At the r2SCAN-L level, SrCu2O3 in Cmmm shows a density of states within about 0.2 eV of the Fermi level of 0.323 states/eV per atom.
According to DFT (PBEsol), MgCN₂ in R3̄m, No. 166 ([0001] axis strained uniaxially by -2%) has a volume of 10.8 Å³/atom.
According to HSE06 hybrid DFT, Sc₃Ga₂Al₂N₇ in R3m, No. 160 ([112̄0] axis strained uniaxially by +2.4%) has a calculated band gap of 1.77 eV.
At the HSE06 hybrid DFT level, TiSn₂PtS₈ in Cm, No. 8 (constrained to the TiSn₂PtSe₈ lattice) shows a calculated smallest direct gap of 0.800 eV.
At the r2SCAN meta-GGA level, KPdF₆ in R3̄m, No. 166 ([11̄00] axis strained uniaxially by -1.2%) shows a volume of 14.2 Å³/atom.
According to GLLB-SC, BaLiBi in P6₃/mmc, No. 194 (sheared by +1.8% between the [0001] and [11̄00] axes) (remark: doubtful) has an electron effective mass of 0.35 m_e.
According to DFT-LDA, Cs2PdS2 in Cmc21 has a calculated smallest direct gap of 1.332 eV.
At the DFT (PBEsol) level, HfNb₃Mo₂Ge₄ in Amm2, No. 38 shows a volume of 16.2 Å³/atom.
According to DFT (PBEsol), Ba₂ZrBiO₆ in P2₁/c, No. 14 has a volume of 15.5 Å³/atom.
According to DFT (PBEsol), TaWIrNi5 in Amm2 has a density of states within about 0.2 eV of the Fermi level of 0.686 states/eV per atom.
According to r2SCAN meta-GGA, Sc₆In₂BN in P4/mmm, No. 123 has a formation energy of -0.92 eV/atom.
According to r2SCAN meta-GGA, Na₃SbTe₄ in Cmmm, No. 65 has a formation energy of -0.59 eV/atom.
At the HSE06 hybrid DFT level, AgLiWO₄ in C2, No. 5 (chemically ordered, I4̄) shows a calculated band gap of 4.24 eV.
According to HSE06 hybrid DFT, NaLi₃Nb₄O₁₂ in Im3̄m, No. 229 has a calculated smallest direct gap of 3.058 eV.
According to r2SCAN+D3(BJ), Ti3C2As in P63/mmc (-1% biaxial strain in the (10-10) plane) has a volume of 11.9 Å³/atom.
At the rSCAN level, ScAl6GaN8 in P3m1 shows an onset of strong absorption (10 per μm) of 4.372 eV, a reflectance at 589 nm of 14.43 %, a refractive index at 589 nm of 2.225, an extinction coefficient at 589 nm of 0.000, a refractive index at 193 nm of 2.725 and an extinction coefficient at 193 nm of 0.724.
At the r2SCAN meta-GGA level, ZrTe3 in P4/mmm shows a calculated band gap of 0.00 eV. As measured, ZrTe3 (monoclinic, P21/m) has a band gap of 0 eV (a metal, no gap).
At the HSE03 level, Rh₂ZnPtBi₈ in I4/mmm, No. 139 shows a density of states within about 0.4 eV of the Fermi level of 0.307 states/eV per atom.
According to r2SCAN meta-GGA, V₆CrRu in Cmmm, No. 65 (under 5 GPa) has a density of states within about 0.2 eV of the Fermi level of 1.054 states/eV per atom.
At the ωB97X level, KBiSTe in R3m, No. 160 shows a calculated smallest direct gap of 6.430 eV.
According to DD-RSH-CAM, ordered GaSe₀.₅S₀.₅ in P2/m, No. 10 has a calculated band gap of 2.18 eV.
At the DFT (PBEsol) level, Nb₂VW₃ in P4/mmm, No. 123 shows a bulk modulus of 253 GPa.
At the DFT (PBEsol) level, Fe₆In₂N in Fm3̄m, No. 225 shows a volume of 11.8 Å³/atom.
At the r2SCAN meta-GGA level, Sr₂IrGe in R3m, No. 160 shows a lattice constant a of 4.293 Å, a lattice constant c of 24.91 Å, a density of 5.515 g/cm³ and a mean distance to the nearest neighbour of 2.850 Å.
According to r2SCAN meta-GGA, BaYSe₂Cl in P4/mmm, No. 123 has a hole mass (harmonic mean over directions) of 0.527 m_e, a shear modulus (Hill average) of 25.13 GPa, a Young's modulus (Hill average) of 64.38 GPa, an elastic constant C11 of 105.9 GPa and an elastic constant C12 of 26.05 GPa.
At the optB86b-vdW level, Nb₃WCo₂Si₄ in C2, No. 5 shows a formation energy of -0.57 eV/atom.
According to DFT (PBEsol), LaY₅Sc₂O₁₂ in P1, No. 1 (under 3 GPa) has an onset of strong absorption (10 per μm) of 4.882 eV, a reflectance at 589 nm of 13.50 %, a refractive index at 589 nm of 2.161, an extinction coefficient at 589 nm of 0.000, a refractive index at 193 nm of 2.533 and an extinction coefficient at 193 nm of 1.153.
At the HSE06 hybrid DFT level, NbIrSi in Pnma, No. 62 shows a formation energy of -1.04 eV/atom.
According to r2SCAN+D3(BJ), BiAlO₃ in P2₁/m, No. 11 has a calculated smallest direct gap of 3.350 eV.
At the DFT (PBEsol) level, tetragonal SrTiO₃ in I4/mcm, No. 140 (biaxial ε∥ = -2%, (001) plane) shows a lowest optical phonon at the zone centre (negative if imaginary) of -138.9 cm⁻¹, a mean electronic relative permittivity of 6.352, a long-wavelength refractive index (mean over directions) of 2.520 and a birefringence (extraordinary less ordinary index) of -0.023. As measured, unstrained SrTiO3 (Pm-3m) has an electronic permittivity of 6.1 (from refractive index squared) and a refractive index of 2.49. As measured, unstrained SrTiO3 (phase not stated) has a size of the birefringence of 0.001 (single crystal, 99% 18O-substituted, ferroelectric, approximate low-temperature maximum, zero field, rotating analyzer).
According to HSE06 hybrid DFT, Sr₂PtHg in R3m, No. 160 has a formation energy of -0.58 eV/atom.
At the PBEsol+DMFT level, MnRhCoAl in P4̄2m, No. 111 shows a calculated band gap of 0.00 eV.